Ni/AlSb(001) interface
functional: r2SCAN
interfacial energy σ: 0.25 J/m²

I-42d CuAlTe2(001) covered by Pnma Sb2Se3(100)
functional: r²SCAN+rVV10
shortest distance across the interface: 3.60 Å

Hg2SiO4 (space group Fddd)
functional: r²SCAN+rVV10
principal component of the electric field gradient at the mercury site: -51.0 ×10²¹ V/m²
asymmetry parameter η of the Hg EFG tensor: 0.22
Hg NQCC (absolute value): 478 MHz
highest NQR transition frequency for Hg: 241 MHz
asymmetry parameter η of the Si EFG tensor: 0.25

Al0.25Ga0.75N/In0.375Al0.625N heterojunction, strained to ZnO (0001)
functional: HSE06+SOC
remark: this method failed a lab check: barrier for holes
valence band offset ΔEv (positive if lower in In0.375Al0.625N): 0.074 eV

Co2Fe7Zr3 (space group R-3m)
functional: r²SCAN+SOC
magnetocrystalline anisotropy energy per unit volume: -0.79 MJ/m³
MAE: -0.093 meV per magnetic atom

K4As3 (space group Cmcm)
functional: r²SCAN+rVV10 shifted to the HSE06 gap
absorption coefficient at 589 nm from direct transitions: 6.3 per μm

Al3GaLa4 (space group Pmm2)
functional: r2SCAN
energy above hull (E_hull): 37 meV atom⁻¹
electronic DOS g(EF): 0.62 per eV per atom
band-structure Sommerfeld coefficient γ_band: 11.60 mJ/(mol K²)

Fe5Ir (space group Cmmm)
functional: r²SCAN+SOC
magnetocrystalline anisotropy energy per unit volume: 4.43 MJ/m³
MAE: 0.41 meV per magnetic atom
anisotropy field Ba: 4.8 T
magnetic hardness parameter κ: 1.02
theoretical (BH)_max: 1065 kJ/m³

Ir2FeW (space group Pmmm)
functional: r2SCAN
Ir NQCC (absolute value): 134 MHz
highest NQR transition frequency for Ir: 67.8 MHz

LaFeBN (space group P4/nmm)
functional: r²SCAN+SOC
μ_orb of La (spins ∥ a): -0.008 μB

Mg3Pd2AuIn3 (space group P-62m)
functional: r2SCAN
principal component of the electric field gradient at the gold site: 19.4 ×10²¹ V/m²
asymmetry parameter η of the Au EFG tensor: 0.00
Au NQCC (absolute value): 256 MHz
highest NQR transition frequency for Au: 128 MHz

melt-quenched amorphous Se79Sb21
functional: r²SCAN+D3
remark: a learned potential made the glass; the network and its density may be an artifact of the potential
energy of formation (E_form): -0.046 eV atom⁻¹

AlCdSbSe (space group R3m)
functional: r²SCAN+rVV10
single-axis rms displacement u_rms (Cd, 0 K): 0.047 Å
single-axis rms displacement u_rms (Al, 0 K): 0.054 Å
single-axis rms displacement u_rms (Sb, 0 K): 0.041 Å
single-axis rms displacement u_rms (Se, 0 K): 0.045 Å

Cmcm InBr(010)/Fm-3m PbS(100) interface
functional: r²SCAN+rVV10 with HSE06 band edges
remark: this method missed its lab check
conduction band offset ΔEc (positive if lower in PbS): 0.94 eV

I4mm Pb2ZrTiO6(100) [perovskite (110)] on P21/c SrBiO3(010)
functional: r²SCAN+rVV10
work per unit area to separate the interface into two free surfaces: 1.92 J/m²
interface dipole potential: -0.48 eV

Al2Ir2NbTaLi2 (space group P-4m2)
functional: r2SCAN
highest NQR transition frequency for Ir: 8.83 MHz

Sc3Au2Ga3 (space group Cmcm)
functional: r2SCAN
principal component of the electric field gradient at the gold site: 20.4 ×10²¹ V/m²
asymmetry parameter η of the Au EFG tensor: 0.06
Au NQCC (absolute value): 270 MHz
highest NQR transition frequency for Au: 135 MHz

IrLa2 (space group Cmc21)
functional: r2SCAN
total DOS at the Fermi energy calculated with SOC: 0.63 per eV per atom

F-43m GaN(111)A on F-43m SiC(111)B, fit 3
functional: r²SCAN+rVV10 with HSE06 band edges
remark: not checked against measurements
valence band offset ΔEv (positive if lower in SiC): -0.18 eV
conduction band offset ΔEc (positive if lower in SiC): 0.60 eV
experimental value: the interface of GaN with SiC: valence band offset 0.48 eV (in size, (0001) face, type II, capacitance-voltage); the interface of SiC with GaN: conduction band offset 0.62 eV (in size, on 6H-SiC, type-II)

Zr2Br3Cl3 (space group P-62m)
functional: r²SCAN+rVV10 shifted to the HSE06 gap
index of refraction at 589 nm: 1.61

Ga4PtSr (space group Cmcm)
functional: r2SCAN
principal component of the electric field gradient at the platinum site: 6.22 ×10²¹ V/m²
asymmetry parameter η of the Pt EFG tensor: 0.48

CoFe (space group C2/m)
functional: r²SCAN+SOC
magnetocrystalline anisotropy energy per unit volume: 0.070 MJ/m³
MAE: 0.0050 meV per magnetic atom
anisotropy field Ba: 0.073 T
theoretical (BH)_max: 136 kJ/m³
experimental value: Fe0.5Co0.5 (alloy): magnetic anisotropy constant -0.0068 MJ/m³ (293 K, K1; composition in %)

MgIn/AlN(000-1) interface
functional: r²SCAN with HSE06 band edges
remark: this method failed its lab check
Schottky barrier Φn: 1.70 eV

CrHfP (space group Pnma)
functional: r²SCAN+SOC
magnetocrystalline anisotropy energy per unit volume: 0.87 MJ/m³
MAE: 0.24 meV per magnetic atom

Au2La13 (space group P-1), recoil-free γ-ray resonance absorption by gold-197
functional: r2SCAN
ΔEQ(Au): 0.86 mm/s
principal component of the electric field gradient at the gold site: 7.83 ×10²¹ V/m²
asymmetry parameter η of the Au EFG tensor: 0.43

LaPdP (space group P63/mmc), holes
functional: r²SCAN+SOC
remark: The undoped crystal's own electrons and holes change the coefficient by 10 μV/K or more up to 10²⁰ per cm³ at 300 K, up to 10²¹ at 600 K and up to 10²¹ at 900 K, and the second set's often at heavier doping and lower temperature too. Those values, of which some even have their sign reversed, hang on the overlap, and on giving electrons and holes the same relaxation time. r2SCAN can close a real gap. HSE06 gives these bands no gap
Seebeck coefficient at 600 K and a carrier concentration of 1e+18 cm⁻³: -6 μV/K
Seebeck coefficient at 600 K and a carrier concentration of 1e+19 cm⁻³: -6 μV/K

Sn3Pt2Sr2 (space group C2/m)
functional: r2SCAN
principal component of the electric field gradient at the platinum site: -7.57 ×10²¹ V/m²
asymmetry parameter η of the Pt EFG tensor: 0.91

Fe8Mn (space group I4/mmm)
functional: r²SCAN+SOC
magnetocrystalline anisotropy energy per unit volume: -0.19 MJ/m³
MAE: -0.014 meV per magnetic atom

In3PtPdSc3 (space group P-6)
functional: r2SCAN
principal component of the electric field gradient at the platinum site: 23.8 ×10²¹ V/m²
asymmetry parameter η of the Pt EFG tensor: 0.00

Ge3Si13 (space group P1)
functional: r2SCAN
h⁺ polaron eff. mass: 0.29 m_0

melt-quenched amorphous Si0.4286N0.5714, C(i), mean over sites
functional: HSE06
remark: this method failed its lab check in oxides; a learned potential made the glass
U_eff = E(q+1) + E(q−1) − 2E(q) at q = +1: 0.52 eV

MnCa2F6 (space group P42/mnm)
functional: r²SCAN+SOC
magnetocrystalline anisotropy energy per unit volume: -0.0053 MJ/m³
MAE: -0.0045 meV per magnetic atom